[r2SCAN meta-GGA] O24P6PbTa3 [R3]: V/N = 14.5 Å³ per atom
[r2SCAN meta-GGA] V3CP [Cmcm]: reflectivity for light of wavelength 450 nm = 50 %, reflectivity for light of wavelength 550 nm = 58 %, reflectivity for light of wavelength 633 nm = 59 %, reflectivity for light of wavelength 650 nm = 60 %
[r2SCAN meta-GGA] Fe2La6Zn [Immm]: average La Bader charge = 0.68 e, average Fe Bader charge = -1.27 e, average Zn Bader charge = -1.53 e
[r2SCAN meta-GGA] AuV5 [Cmmm]: Curie–Weiss temperature = -729 K
[r2SCAN meta-GGA] Al4Cu9 [P-43m]: C11 = 259 GPa, C12 = 92.5 GPa, C44 = 77.8 GPa
[r2SCAN meta-GGA] Sr5Au3 [I4/mcm]: formation energy from the elements = -0.64 eV atom⁻¹
[HSE06 hybrid DFT] N4Pa2Ra [Fd-3m]: computed Eg (direct) = 3.39 eV, computed Eg^SOC = 3.10 eV, computed lowest direct bandgap including spin-orbit interaction = 3.10 eV
[r2SCAN meta-GGA] Co5NiPt4 [Pmmm]: total magnetic moment per atom = 1.24 μ_B/atom
[r2SCAN meta-GGA] CuSnO(AsO4) [C2/c]: mean Cu Bader volume = 13.8 Å^3, mean Sn Bader volume = 9.9 Å^3, mean As Bader volume = 8.3 Å^3, mean O Bader volume = 14.7 Å^3
[r2SCAN meta-GGA] Cu2Ga4Mg3 [C2/m]: plasma energy = 6.13 eV, root-mean-square Fermi velocity = 9.21 ×10⁵ m/s, ρ·λ = 12.7 ×10⁻¹⁶ Ω m², minimum plasma frequency = 5.28 eV, maximum plasma frequency = 6.73 eV, ρλ product along the best axis = 10.7 ×10⁻¹⁶ Ω m²
[r2SCAN meta-GGA] MoRu3Sc2 [Cmmm]: average Sc Bader charge = 1.52 e, average Mo Bader charge = 0.62 e, average Ru Bader charge = -1.22 e
[r2SCAN meta-GGA] NiSi3P3 [P21]: nearest-neighbour Ni–Si distance = 2.22 Å, nearest-neighbour Si–P distance = 2.24 Å, nearest-neighbour Ni–P distance = 2.25 Å